{"formula": "pre-reactive complex for the protonolysis reaction Ta(NH2)2Cl3 + NH3 → Ta(NH2)3Cl2 + HCl in the gas phase", "case": "spin singlet", "xc": "ωB97M-V//ωB97X-D3(BJ)", "remark": "not checked against measurements", "enthalpy at 298 K relative to the separated reactants [kJ/mol]": -98.7}
{"formula": "a-GaF3", "case": "ligand transfer F* + SiHCl(CH3)2 → Cl* + SiHF(CH3)2, which hands Cl to a top Ga atom (originally bonded to 5 F), cell area 1.39 nm²", "xc": "RPBE//r2SCAN+rVV10", "remark": "not checked against measurements; one site of one small amorphous model", "energy of the most strongly bound state found (relative to the separated reactants) [eV]": -0.51, "reaction energy (from the most strongly bound state found to the separated products) [eV]": -0.15}
{"formula": "gas-phase dissociative ionization e⁻ + Cr(CO)5(SMe2) → Cr(CO)4(SMe2)⁺ + CO + 2 e⁻", "xc": "PBE0-D3(BJ)//ωB97X-D3(BJ)", "remark": "not checked against measurements; the double hybrid and the other functionals disagree; a ground state's spin is unsure", "thermochemical threshold energy at 0 K [eV]": 8.68}
{"formula": "diamond cubic Si", "sg": "Fd-3m", "case": "Pt on Si's site next to Zn on Si's site, charge -1, spin 1/2, about Cs symmetry, nucleus: Si with 4 Si at 2.35 to 2.36 Å, 3.92 Å from the atom with the most spin, mean of 2 alike", "xc": "HSE06", "remark": "sensitive to the k-mesh; rough, as it's sensitive to the k-mesh; the isotropic part lacks core polarization", "isotropic ²⁹Si hyperfine coupling a [MHz]": -25.2, "axial ²⁹Si hyperfine coupling b (A∥ = a + 2b) [MHz]": -4.06}
{"formula": "a single Mn adatom at a B step (with a triangular microfacet) of Mg(0001)", "xc": "transition-state theory on RPBE with r2SCAN+rVV10's prefactor", "remark": "the same calculation in r2SCAN+rVV10 missed its lab check on barriers; the prefactor is assumed, and may be tenfold off; only a scale, as the barrier is under 3 kT", "rate per path of descending the step by exchange (25 °C) [s⁻¹]": 6e+11, "rate per path of descending the step by exchange (100 °C) [s⁻¹]": 6.7e+11, "rate per path of descending the step by exchange (250 °C) [s⁻¹]": 7.6e+11, "rate per path of descending the step by exchange (400 °C) [s⁻¹]": 8.1e+11}
{"formula": "additional Cl atom in a-Ru70Ta30", "case": "in one cell, at the highest saddle of the easiest endless path, with nearby atoms Ru 2.22, Ta 2.30, Ta 2.42, Ru 2.44, Ru 2.61, Ta 2.77, Ta 2.79 Å away, without zero-point energy", "xc": "RPBE on rescaled r2SCAN geometries", "remark": "not checked against measurements; a most stable site has a host atom moved to another place, and a lower one may have been missed; for H in metallic glasses such barriers are mostly above the measured ones; a learned potential made the glass", "activation energy of diffusion [eV]": 1.59}
{"formula": "additional S atom in a-Ta2N", "case": "in one cell, at the highest saddle of the easiest endless path, with nearby atoms Ta 2.35, Ta 2.40, Ta 2.41, Ta 2.44, Ta 2.60, N 2.68, Ta 2.68 Å away, without zero-point energy", "xc": "r2SCAN", "remark": "not checked against measurements; a most stable site has a host atom moved to another place, and a lower one may have been missed; an unconverged hop may be higher; for H in metallic glasses such barriers are mostly above the measured ones; a learned potential made the glass", "activation energy of diffusion [eV]": 3.47}
{"formula": "amorphous Ga-Zn-O with Ga:Zn = 1:1", "case": "O atom (bonded to 1 Ga and 3 Zn; 3.20 Å from the defect) at an O vacancy holding two H (charge +2; as one H on metal and a hydroxyl; the missing O was bonded to 1 Ga and 2 Zn; nearest metals Ga at 1.7 Å, Zn at 2.1 Å, Zn at 2.1 Å, Zn at 2.9 Å and Zn at 3.8 Å)", "xc": "r2SCAN", "remark": "such values missed their lab check; a learned potential made the glass", "quadrupole coupling C_Q of ¹⁷O [MHz]": 1.39, "field-gradient asymmetry η": 0.62}